DFT results

r2SCAN run on triclinic MgGa5AlN2P5 (space group P1), two solute atoms near each other (remark: doubtful) finished: interaction energy of the pair (negative for attraction) = 0.052 eV
r2SCAN run on triclinic PdB11Si4 (space group P1), two solute atoms near each other (remark: doubtful: the reference from which the result counts may be unsound) finished: interaction energy of the pair (negative for attraction) = -4.506 eV
HSEsol run on monoclinic SnPd7Te8 (space group P2/m), dopant pair: middle (remark: doubtful: it includes the strain energy of another functional's geometry) finished: interaction energy of the pair (negative for attraction) = -0.204 eV
r²SCAN+rVV10+SOC run on triclinic In7SnAs5Sb (space group P1), pair in the far arrangement (remark: doubtful: it includes the strain energy of another functional's geometry) finished: interaction energy of the pair (negative for attraction) = -0.044 eV